Simulation summary

Crystal  Symmetry  System  Theory  Energy of substitution [eV]
TiNi2Al  P6_3/mmc  Zn on the Al site, substituted fraction x = 1/8  vdW-DF3-opt2  0.96